[r2SCAN+rVV10] Cu (111), bare, reaction [C2H3O2]* + Hf(MeCp)2Me(OMe) → Me* + [C2H3O2]Hf(MeCp)2(OMe)* (Hf(MeCp)2Me(OMe) = methoxo(methyl)bis(methylcyclopentadienyl)hafnium) at a full inhibitor layer of acetic acid (bound by AcOH → C2H3O2* + ½ H2; 6.7 per nm²), less one molecule per cell,, 1.48 nm² supercell (remark: an unconfirmed saddle): Bader charge of the reacting Cu atom at the transition state = 0.16 e, Bader charge of the reacting O atom at the transition state = -1.30 e, Bader charge of the reacting Hf atom at the transition state = 2.37 e, Bader charge of the reacting C atom at the transition state = -0.50 e